{"compound": "Zn6STe5", "space_group": "Cm", "method": "DFT (PBE)", "electron band mass [m0]": 0.11}
{"compound": "Rb2GeSe3", "space_group": "C2/m", "system": "+3% biaxial strain in the (001) plane", "method": "DFT-LDA", "electron band mass [m0]": 0.92}
{"compound": "spinel magnesium orthogermanate", "system": "+2% biaxial strain in the (110) plane", "method": "DFT-LDA", "electron band mass [m0]": 0.31}
{"compound": "S3Se5Sn3Ti", "space_group": "No. 156", "system": "+1% biaxial strain in the (0001) plane, other dimensions held", "method": "vdW-DF-cx", "remark": "doubtful: the gap is so narrow that the bands may be inverted", "electron band mass [m0]": 0.74}
{"compound": "MoNa2O6Ti", "space_group": "No. 146", "system": "-1.5% biaxial strain in the (0001) plane", "method": "DFT-LDA", "electron band mass [m0]": 0.83}
{"compound": "Pb4SSeTe2", "space_group": "No. 6", "method": "DFT-LDA", "remark": "doubtful", "electron band mass [m0]": 0.68}
{"compound": "tetragonal PTO", "space_group": "No. 99", "method": "DFT (PBEsol)", "remark": "doubtful", "electron band mass [m0]": 0.78}
{"compound": "ZnSiN2 (zinc silicon nitride)", "space_group": "No. 156", "method": "DFT (PBE)", "electron band mass [m0]": 0.21}
{"compound": "Pb5SeTe4", "space_group": "No. 166", "system": "-4.5% uniaxial strain along [11-20], other dimensions held", "method": "LAK", "electron band mass [m0]": 0.15}
{"compound": "Sc4AlN5", "space_group": "C2/m", "system": "+1.5% biaxial strain in the (010) plane", "method": "DFT (PBE)", "remark": "doubtful: the gap is so narrow that the bands may be inverted", "electron band mass [m0]": 0.27}
{"compound": "AlIn3N7Sc3", "space_group": "No. 8", "system": "+1% biaxial strain in the (001) plane", "method": "DFT (PBE)", "electron band mass [m0]": 0.48}
{"compound": "K2P4S7", "space_group": "No. 15", "method": "DFT (PBEsol)", "electron band mass [m0]": 0.82}